Within DFT (PBEsol), MgCu2ZnO4 (Pmmm, no. 47) is found to have an average bond length from Cu to its 6 closest atoms of 2.103 Å.